Computed values

Cu(iPr-amd) adsorbed on Al/Cu-terminated θ-CuAl2(101), iPr-amd: N,N'-diisopropylacetamidinate; rev-vdW-DF2; shortest Cu-Al distance (adsorbate Cu, surface Al) 2.44 Å; shortest Cu(adsorbate)–Cu(surface) bond length 2.60 Å; shortest N-Al distance (adsorbate N, surface Al) 1.95 Å; shortest N-Cu distance (adsorbate N, surface Cu) 2.31 Å; longest C–C bond in the adsorbed species 1.53 Å; d(Cu–N) in the adsorbate 2.00 Å
HF-treated amorphous HfO2 (bare before treatment, 15.1 HF/nm² adsorbed), in-plane supercell area: 1.20 nm2; r²SCAN+rVV10 (remark: a rebuilt layer, which a real surface needn't reach; one patch of a glass that a learned potential made); broken back-bond count per simulation cell 19
clean Pt(111), surface Pt atom (bonded to 9 Pt, and to C of the adsorbate; 0.2 Å above the adsorbate-free surface's top heavy atom) beside the adsorbed product of the step AlMe2(OiPr) → AlMe(OiPr)* + Me*, adsorbed at an areal density of 0.94/nm²; r²SCAN+rVV10 (remark: the program warned about the relaxation's electronic state; the product may have lower forms); shortest Pt–Pt bond 2.75 Å; longest Pt–Pt bond length 2.92 Å; surface–adsorbate Pt–C bond length 2.06 Å
α-cristobalite SiO2(101) with 4.9 single silanols per nm², band of the bend of OH bonded to Si (2 modes per cell) at the reacting site before the step O-HfI3* + H2S → O-HfI2(SH)* + HI (earlier: HfI4 binds at O-H and loses I as HI), 1.6 nm² cell; rev-vdW-DF2 (remark: such values missed their lab check in r2SCAN+rVV10); intensity-weighted band center in the harmonic approximation 868 cm-1